Computed values

Formula & Symmetry & System & Method & Remark & Energy relative to the Fm-3m ordering [meV/atom] \\
\hline
tetragonal Ba$_{2}$ZrGeO$_{6}$ & P4/mmm & P4/mmm configuration, 67% heteroatomic pairs & PBEsol & - & 29.29 \\
Rh2AgGe & P4/mmm & P4/mmm order with 67% unlike pairs & SCAN & doubtful: it includes the strain energy of another functional's geometry & 78.49 \\
tetragonal VCo$_{2}$Ga & P4/mmm & P4/mmm configuration, 67% heteroatomic pairs & BEEF-vdW & doubtful: it includes the strain energy of another functional's geometry & 109.5 \\
tetragonal TiNiCo$_{6}$ & P4/mmm & P4/mmm configuration, 67% heteroatomic pairs & WC & doubtful: it includes the strain energy of another functional's geometry & -14.47 \\